Simulation summary

R-3m Ba3Nb2O8(01-15) on P63/mmc WSe2(0001), fit 2 by r²SCAN+rVV10 => work of separation 0.369 J/m^2, shortest nearest-neighbour distance across the interface 3.00 Å, interfacial dipole shift 0.0708 eV